Simulation summary

GGA-PBE predicts that Hg2O (Pn-3m) has a formation enthalpy of 0.1 eV atom⁻¹.
GGA-PBEsol gives ordered Hg0.8Zn0.2S (R3m) a formation enthalpy of -0.3 eV atom⁻¹.
GGA-PBEsol gives SrCuFeO3 (P2/m) a formation enthalpy of -1.6 eV atom⁻¹.
revTPSS gives TaWN2 (P-6m2) a formation enthalpy of -0.6 eV atom⁻¹.
GGA-PBE predicts that Cd6S3Se2Te (Cm) (remark: doubtful: it includes the strain energy of another functional's geometry) has a formation enthalpy of -0.6 eV atom⁻¹.
r²SCAN gives cubic perovskite CsSnF3 (remark: doubtful: it includes the strain energy of another functional's geometry) a formation enthalpy of -2.6 eV atom⁻¹.
WC predicts that Y2Sc3N5 (R-3m) (remark: doubtful: it includes the strain energy of another functional's geometry) has a formation enthalpy of -2.2 eV atom⁻¹.
GGA-PBEsol gives CdNb2Se6 (P42/mnm) (remark: doubtful: it includes the strain energy of another functional's geometry) a formation enthalpy of -0.4 eV atom⁻¹.